First-principles data

| Crystal | Space group | System | lab value | Theory | Calculated electronic band gap [eV] |
|---|---|---|---|---|---|
| KAsF₆(001) surface | C2/m | slab thickness = 4.2 Å | - | HSE06 hybrid DFT | 8.63 |
| Hf4TiSSe9 | Cm | sheet, 2 layers | - | HSEsol | 0.86 |
| Zn₂Ge₂P₃Sb | C2 | - | - | HSE06 hybrid DFT | 1.43 |
| FeAlGe | P4/nmm | - | - | AM05 | 0.00 |
| ScZr₂Co(110) surface | Pnma | slab thickness = 7.6 Å | - | DFT (PBEsol) | 0.00 |
| La₂PTe(11-20) surface | R3m | slab thickness = 12.7 Å | - | HSE06 hybrid DFT | 0.00 |
| Zr₄S₅SeTe₂ | Pm | - | - | mBEEF | 0.16 |
| CoAsS(010) surface | Pmn2₁ | slab thickness = 18.1 Å | bulk CoAsS (cobaltite, Pca21): band gap 0.75 eV (298 K) | HSE06 hybrid DFT | 0.00 |